Q: What does r2SCAN meta-GGA give for a (001)-oriented surface of CuZrF6 in #12 (12.4 Å film)?
A: The surface energy is 0.2 J m⁻².

Q: What does HSEsol give for a (100)-oriented surface of SrRhGa3 in #107 (13.0 Å film) (remark: doubtful: it includes the strain energy of another functional's geometry)?
A: The surface energy is 1.1 J m⁻².